First-principles data

Formula, Space group, Functional, DOS near EF (about ±0.4 eV) [states/eV per atom], Hill-averaged shear modulus GH [GPa], Hill Young's modulus EH [GPa], ΔH_mix relative to Y₂Ag₂Ga₃ (C2/m) and Y₂Ag₂Mg₃ (C2/m) [meV atom⁻¹], ν (Hill average), Polycrystalline longitudinal elastic wave velocity vl [km/s]
Y2Ag2MgGa2, C2/m, r2SCAN meta-GGA, 0.529, 31.34, 82.08, -23.62, 0.309, 4.265